With PBEsol on r2SCAN+rVV10 geometries, we obtain for anatase TiO2 with 4 La for Ti and 2 O vacancies in 8 formula units (lowest arrangement found, stress-free, space group P21/c, the ideal anatase cell's axes a ≤ b) (remark: not checked against measurements; the anatase cell is probably only metastable; the anatase cell is partly reconstructed) an average Born effective charge of O along the a axis of -2.47 e, a mean Born effective charge Z*_bb of O of -2.34 e and an average Born effective charge of O along the c axis of -2.55 e.
Calculations on an isolated Ir adatom on Ru(0001) under 1.5% biaxial tensile strain with transition-state theory on r2SCAN+rVV10 (remark: not checked against measurements) yield a per-path rate constant for hopping in the lowest-barrier direction at 25 °C of 140 s⁻¹, a per-path rate constant for hopping in the lowest-barrier direction at 100 °C of 16000 s⁻¹, a per-path rate constant for hopping in the lowest-barrier direction at 250 °C of 3.7e+06 s⁻¹ and a per-path rate constant for hopping in the lowest-barrier direction at 400 °C of 7.5e+07 s⁻¹.
With LDA on r2SCAN+rVV10 geometries, we obtain for Y_Hf–V_O pair at the 180° (010) DW in polar o-phase Hf0.5Zr0.5O2 (Pca2_1) (tetragonal distortion pattern retained, polar layers in registry, alternating cation planes along [001], q = +1, defect pair at fractional coordinates (0, 0, 0) and (0.25, -0.25, 0.25) of the nonpolar parent, 3-coordinate O site, 53 Å² of wall per pair) (remark: not checked against measurements; the wall slides freely from some places; the wall is held partway through a step, so it depends on the defects' spacing; uncorrected for its images' field, which can attract the wall) a binding energy of the defect to the domain wall, positive for attraction of 0.559 eV.
With HSE06 (relaxed in HSE06), we obtain for interstitial fluorine in amorphous gallium zinc oxide (Ga:Zn = 1:5) (at a site where it rests at charge -1 as a fluoride ion, with F bonded to Zn at 2.09 Å, Zn at 2.20 Å, Zn at 2.31 Å, Zn at 2.42 Å, Fermi level at the conduction band minimum, against ½F2) (remark: a learned potential made the glass; not checked against measurements; one site in one model) a ΔE_f (charge -1) of -3.63 eV.
Calculations on cubic iridium [Fm-3m] (under uniaxial tension along [111], all other stress components relaxed) with r²SCAN (remark: past the first instability in r2SCAN) yield a relative change in volume ΔV/V_0 under 10% tensile strain of 6.7 %, a relative change in volume ΔV/V_0 under 12.5% tensile strain of 8.4 %, a relative change in volume ΔV/V_0 under 15% tensile strain of 10.0 %, a relative change in volume ΔV/V_0 under 17.5% tensile strain of 11.7 %, a relative change in volume ΔV/V_0 under 20% tensile strain of 13.4 % and a relative change in volume ΔV/V_0 under 22.5% tensile strain of 15.0 %.
Calculations on NiI2 adsorbed on Ni-terminated δ-Ni2Si(100) (axes b < a < c) with optB88-vdW//rev-vdW-DF2 (remark: the same calculation in rev-vdW-DF2 missed its lab check on binding energies; some starts fell apart, so it may be short-lived) yield a Gibbs free energy change on adsorption (harmonic) at 200 °C and 10 Pa of -3.14 eV, a Gibbs free energy change on adsorption (harmonic) at 300 °C and 10 Pa of -2.87 eV and a Gibbs free energy change on adsorption (harmonic) at 400 °C and 10 Pa of -2.59 eV.
Calculations on an O atom (bonded to 3 Hf at 2.01 to 2.29 Å; 4.2 Å into the amorphous HfO2 from the electrode's outer plane) in a stack of metal-insulator-metal stack (amorphous HfO2, TiN(001) electrodes, O excess of 5.2 atoms/nm²) with LAK ΔSCF on r2SCAN geometries (remark: atoms' shifts narrowly missed their lab check; one small model of the interface; the stack has a lower, rebuilt form; the shift's zero is unsure by a few tenths of an eV) yield a ΔE_B(O 1s) relative to the a-HfO2 average taken 3–5.5 Å from the metal electrode of 0.34 eV.
With GGA-PBEsol, we obtain for wurtzite Ga0.75Sc0.25N with B on 4.17% of the cation sites (stress-free, one quasi-random Ga34Sc12B2N48 cell) (remark: the same calculation in r2SCAN+rVV10 missed its lab check) an ε_∞,⊥ of 6.20 and an ε_∞,∥ of 6.43.
With transition-state theory on optB88-vdW//r2SCAN+rVV10, we obtain for the reaction CoCp2 → C10H9Co* + H* (by C-H scission; CoCp2 = bis(cyclopentadienyl)cobalt) at a full inhibitor layer of butanethiol (bound by BuSH → C4H9S* + ½ H2; 6.1 per nm²) on clean copper (111) surface (supercell area 1.48 nm², p_gas = 10 Pa) (remark: not checked against measurements; a structure isn't fully relaxed; a surface atom is drawn up, over an unknown barrier; from a constrained structure, not a true saddle; includes a rearrangement of the surface; the final products' energy is unknown; the inhibitors move aside, over an unknown barrier; with estimated vibrations) a log10 of the site-normalised net rate (s⁻¹) at 150 °C, parallel reactions not considered of -39.3, a log10 of the site-normalised net rate (s⁻¹) at 250 °C, parallel reactions not considered of -32.0 and a log10 of the site-normalised net rate (s⁻¹) at 350 °C, parallel reactions not considered of -27.1.
Calculations on heavily doped InP (F-43m) with 3.7% substitution of P by Te ([Te] = 7.3×10²⁰ cm⁻³) (regular array of uncharged dopant atoms, r2SCAN+rVV10-optimized cell of the undoped host, spin-orbit effects omitted) with TASK on r2SCAN geometries (remark: not checked against measurements) yield a cell volume times rms matrix element of the dopant potential between conduction states separated by 0.62 Å⁻¹ and lying 0.83 eV from the band edge of 35 eV Å³.
With r2SCAN+rVV10, we obtain for an m-ZrO2 (-101) slab in vacuum (P21/c, 6 cation layers) (bare surfaces) (remark: not checked against measurements) a specific surface energy (mean of both faces) of 1.60 J/m2, a ΔE vs. bulk monoclinic (P21/c) of 590.1 meV per cation and an abs. face-to-face vacuum-level offset of 0.00 eV.
With rev-vdW-DF2, we obtain for the Si-terminated TaSi2(10-12) surface with one Si atom at 0.4 Å depth replaced by Cl (Cl does not stay on-site when relaxed) (remark: this method missed its lab check on pure metals) an E_f(Cl_Si) vs. HCl(g) − 0.5 H2(g) and solid Si of -1.09 eV and an impurity segregation energy, E(this site) − E(same site type 4.2 Å deep) of -4.20 eV.
Calculations on 25 cation% B-doped layered hexagonal AlN (buckling suppressed, dopants filling complete columns parallel to c) (supercell of Al36B12N48, σ_ij = 0 for all components) with HSE06 on r2SCAN+rVV10 geometries (remark: this method missed its lab check) yield a calculated band gap E_g (counting any defect levels) of 2.87 eV.
Calculations on a Si atom (in Cl5Si2; bonded to 3 Cl and Si) of the adsorbed product of the step N-H* + Si2Cl6 → N-Si(SiCl3)Cl2* + HCl (SiCl3 = trichlorosilyl) on β-Si3N4 (0001) with surface densities of 6.0 nm⁻² for NH2 and 6.0 nm⁻² for NH (coverage = 0.67/nm2) with r2SCAN ΔSCF on r2SCAN+rVV10 geometries (remark: its lab check passed, but had no case like this; the product may have lower forms) yield a binding energy E_b of the silicon 2p3/2 level with respect to the vacuum level of the surface without adsorbates (calibrated to one measured line) of 107.42 eV, a Si 2p3/2 CLS relative to the substrate component of 2.75 eV, an initial-state contribution to the substrate-referenced silicon 2p3/2 binding-energy shift of 2.66 eV and a core-hole screening contribution to the Si 2p3/2 BE shift relative to the substrate signal of 0.09 eV.
With transition-state theory on r2SCAN+rVV10, we obtain for the reaction Ru(chd)(CO)3 → Ru(chd)(CO)2* + CO (Ru(chd)(CO)3 = tricarbonyl(1,3-cyclohexadiene)ruthenium) on AlN(0001) with 3/4 ML NH2 and 1/4 ML NH3 on the top-layer Al atoms (supercell area 1.00 nm², p_gas = 10 Pa) (remark: this method missed its lab check on sticking probabilities; the polar slab has an unscreened field) an Arrhenius activation energy referenced to the adsorbed state at 250 °C of 2.10 eV, a log10 of the prefactor of the reaction from the adsorbed state in s⁻¹ at 250 °C of 13.6, a log10 k_fwd (k_fwd in s⁻¹, adsorbed reactant) at 250 °C of -6.7, a log10 of the backward rate constant (s⁻¹) at 250 °C of 11.9 and a base-10 logarithm of the reactive sticking coefficient, 250 °C of -19.4.
Calculations on CF on an initially clean (100) surface of TiN (intact molecule, surface coverage 0.86 nm^-2) with r2SCAN+rVV10 (remark: at best metastable, as a reacted form is lower in r2SCAN+rVV10) yield a Bader charge on the adsorbate (net, positive for electron loss) of -0.34 e, a change in surface work function due to the adsorbate of 0.56 eV and an absolute value of the Hirshfeld magnetic moment on the adsorbate of 0.00 μB.
With r2SCAN on HSE06 geometries, we obtain for Au on Si's site next to interstitial C in diamond cubic Si [Fd-3m] (charge 0, spin 3/2, about Cs symmetry, nucleus: Au with 5 Si at 2.48 to 2.64 Å, part of the defect, 3.57 Å from the atom with the most spin) (remark: a state with opposed spins is lower; the ground state is unsure) a net unpaired spin inside the atomic Voronoi polyhedron of 0.279 electrons.
Calculations on an O atom (bonded to 1 In, 2 Ga and 1 Zn at 1.96 to 2.29 Å) in amorphous form of InGaZnO4 (defect-free, melt-quenched sample 4) with HSE06 on r2SCAN geometries (remark: such values missed their lab check; a learned potential made the glass; the sign means little, as η is near 1) yield an oxygen-17 quadrupolar coupling C_Q of -2.08 MHz.
Calculations on adsorbed TaCl5 on the distorted bare c-TaN(100) surface (intact molecule, surface coverage 0.65 nm^-2) with r2SCAN+rVV10 (remark: the thin slab distorts; the surface is metastable, as it has a lower form) yield a slab deformation energy of 1.55 eV, a deformation energy of the adsorbate of 2.82 eV, an interaction term of the adsorption energy, with adsorbate and surface in their deformed geometries of -10.14 eV, a nonlocal dispersion component of E_ads of -0.86 eV, a ΔZPE_ads of 0.04 eV and a highest normal-mode wavenumber of the adsorbate in the harmonic approximation of 328 cm-1.
With r2SCAN+rVV10, we obtain for Ti-alloyed polar Pca2₁ ZrO2 with Ti on 3.12% of cation sites (zero external stress, single Zr31TiO64 SQS cell, concerted ferroelectric switching via tetragonal geometry) a volume per cation at the transition state of 33.89 Å^3 and a calculated band gap E_g (at the transition state) of 3.69 eV.
Calculations on Al3Sc (L12, Cu3Au structure type), Σ5 (310)[001] symmetric tilt GB, Sc on Al site (a single antisite in a boundary cell of area 1.06 nm²) with RPBE (remark: not checked against measurements) yield a Rice-Wang embrittlement energy per antisite atom, negative if embrittling, antisite atom at the most stable site of either fracture surface of 0.25 eV.
Calculations on an unsaturated bond on a Si atom bonded to three other Si atoms, close to the interface of Al2O3 on Si(001) (top interface Al2O3/Si(001), no. 1, 0.9 Å on the Si side) with TASK (remark: one site in one model; the same calculation in HSE06 failed its lab check) yield a (0/-1) charge transition level above the Si VBM of 0.46 eV.
With CCSD(T)//ωB97X-D3(BJ), we obtain for the gas-phase dissociative ionization e⁻ + SiOI2 → SiI2⁺ + O + 2 e⁻ (remark: not checked against measurements) a thermochemical threshold at 0 K of 14.18 eV.
Calculations on a molecule of H2O2 in an aqueous environment (singlet, protonated at O ×2; ligand, in any protonation state: peroxide) with ωB97M-V/SMD//B3LYP-D4 with no outer waters yield an IAO-derived charge q on the most negatively charged ligating atom of -0.43 e and an intrinsic atomic orbital (IAO) charge of the most positive hydrogen of 0.427 e.